Relaxed structures from a DFT study of the etch step COF2(g) → COF (on 1 P) + F (on 1 In) (COF2 breaking its C-F bond) on bare InP(110)

They can include metastable forms and reference structures, such as a clean host or a free molecule. Learned potentials proposed many of the starting structures, and made any amorphous part.

A slab (CF2In30OP30), relaxed in r2SCAN+rVV10 with the first 24 atoms held:
64
Lattice="12.4857 0 0 0 11.7716 0 0 0 25" pbc="T T F"
P 2.082 1.655 6
P 6.243 1.657 6.001
P 10.404 1.655 6
P 2.081 7.543 6.002
P 6.243 7.545 6.001
P 10.405 7.543 6.002
In 0 0.414 6.651
In 4.163 0.413 6.651
In 8.323 0.413 6.651
In 0 6.3 6.651
In 4.162 6.301 6.651
In 8.323 6.301 6.651
In 2.083 2.927 8.23
In 6.243 2.928 8.231
In 10.403 2.927 8.23
In 2.08 8.813 8.234
In 6.243 8.815 8.232
In 10.406 8.813 8.234
P 0 4.403 8.308
P 4.162 4.407 8.311
P 8.323 4.407 8.311
P 0 10.293 8.313
P 4.161 10.292 8.313
P 8.325 10.292 8.313
In 4.159 0.012 10.392
In 8.323 0.011 10.392
In 12.482 0.018 10.387
P 2.081 1.513 10.39
P 6.241 1.51 10.392
P 10.4 1.512 10.391
In 4.168 5.895 10.39
In 8.327 5.893 10.392
In 12.482 5.89 10.386
P 2.082 7.385 10.384
P 6.246 7.395 10.39
P 10.405 7.393 10.393
P 12.482 10.301 12.449
In 6.244 2.931 12.549
P 4.159 4.41 12.47
P 8.33 4.4 12.47
P 12.484 4.395 12.462
In 2.068 8.824 12.521
In 6.241 8.819 12.543
In 10.409 8.82 12.548
P 4.158 10.293 12.473
P 8.324 10.293 12.472
In 2.082 2.92 12.556
In 10.409 2.907 12.566
In 4.168 0.423 14.129
In 8.337 0.414 14.137
In 4.169 6.305 14.126
In 8.316 6.297 14.122
In 12.457 6.288 14.113
In 0.02 0.339 14.209
P 2.062 7.528 14.743
P 10.423 1.638 14.79
P 2.089 1.66 14.778
P 6.252 1.656 14.779
P 10.394 7.541 14.781
P 6.242 7.551 14.781
O 0.126 10.393 16.012
C 0.968 9.92 16.701
F 2.206 10.323 16.774
F 0.763 8.979 17.573

A slab (CF2In30OP30), relaxed in r2SCAN+rVV10 with the first 24 atoms held:
64
Lattice="12.4857 0 0 0 11.7716 0 0 0 25" pbc="T T F"
P 2.082 1.655 6
P 6.243 1.657 6.001
P 10.404 1.655 6
P 2.081 7.543 6.002
P 6.243 7.545 6.001
P 10.405 7.543 6.002
In 0 0.414 6.651
In 4.163 0.413 6.651
In 8.323 0.413 6.651
In 0 6.3 6.651
In 4.162 6.301 6.651
In 8.323 6.301 6.651
In 2.083 2.927 8.23
In 6.243 2.928 8.231
In 10.403 2.927 8.23
In 2.08 8.813 8.234
In 6.243 8.815 8.232
In 10.406 8.813 8.234
P 0 4.403 8.308
P 4.162 4.407 8.311
P 8.323 4.407 8.311
P 0 10.293 8.313
P 4.161 10.292 8.313
P 8.325 10.292 8.313
In 0 0.01 10.392
In 4.162 0.011 10.39
In 8.323 0.011 10.393
P 2.08 1.508 10.389
P 6.243 1.51 10.389
P 10.404 1.508 10.39
In 0.001 5.892 10.389
In 4.16 5.897 10.389
In 8.326 5.898 10.389
P 2.079 7.395 10.392
P 6.243 7.392 10.386
P 10.407 7.395 10.391
In 6.244 2.929 12.546
In 10.405 2.926 12.548
P 0.001 4.404 12.469
P 4.159 4.402 12.463
P 8.325 4.407 12.466
In 6.241 8.816 12.536
In 10.404 8.816 12.548
P 0.001 10.292 12.472
P 4.162 10.295 12.467
P 8.323 10.294 12.474
In 2.079 2.921 12.551
In 2.082 8.815 12.55
In 0.002 0.414 14.134
In 4.169 0.406 14.14
In 8.323 0.417 14.137
In 0 6.3 14.128
In 4.146 6.29 14.125
In 8.338 6.294 14.129
P 2.086 1.652 14.782
P 6.243 1.667 14.775
P 10.407 1.658 14.781
P 2.078 7.544 14.784
P 6.24 7.519 14.751
P 10.408 7.547 14.782
F 4.482 10.128 16.263
F 6.548 10.332 16.748
C 5.445 9.694 17.077
O 5.304 8.931 17.95

A slab (CF2In30OP30), relaxed in r2SCAN+rVV10 with the first 24 atoms held:
64
Lattice="12.4857 0 0 0 11.7716 0 0 0 25" pbc="T T F"
P 2.082 1.655 6
P 6.243 1.657 6.001
P 10.404 1.655 6
P 2.081 7.543 6.002
P 6.243 7.545 6.001
P 10.405 7.543 6.002
In 0 0.414 6.651
In 4.163 0.413 6.651
In 8.323 0.413 6.651
In 0 6.3 6.651
In 4.162 6.301 6.651
In 8.323 6.301 6.651
In 2.083 2.927 8.23
In 6.243 2.928 8.231
In 10.403 2.927 8.23
In 2.08 8.813 8.234
In 6.243 8.815 8.232
In 10.406 8.813 8.234
P 0 4.403 8.308
P 4.162 4.407 8.311
P 8.323 4.407 8.311
P 0 10.293 8.313
P 4.161 10.292 8.313
P 8.325 10.292 8.313
In 0 0.009 10.392
In 4.162 0.007 10.392
In 8.323 0.008 10.393
P 2.081 1.506 10.389
P 6.243 1.507 10.388
P 10.405 1.507 10.389
In -0.001 5.894 10.387
In 4.16 5.901 10.387
In 8.324 5.901 10.387
P 2.078 7.396 10.391
P 6.242 7.398 10.392
P 10.406 7.396 10.391
In 2.075 2.926 12.545
In 6.243 2.941 12.533
In 10.407 2.925 12.546
P 4.155 4.405 12.46
P 8.33 4.405 12.459
P 12.484 4.409 12.469
P 0 10.293 12.473
P 4.164 10.291 12.474
P 8.322 10.292 12.474
In 2.081 8.815 12.551
In 6.244 8.809 12.557
In 10.404 8.814 12.551
In 4.158 0.425 14.121
In 8.323 0.423 14.126
In 12.483 0.416 14.134
In 0 6.303 14.131
In 4.155 6.29 14.127
In 8.331 6.29 14.126
P 2.078 1.662 14.781
P 6.24 1.677 14.76
P 10.404 1.662 14.781
P 2.083 7.542 14.782
P 6.244 7.516 14.776
P 10.403 7.542 14.781
F 5.218 10.452 16.489
F 7.349 10.49 16.461
C 6.284 10.848 17.162
O 6.289 11.399 18.191
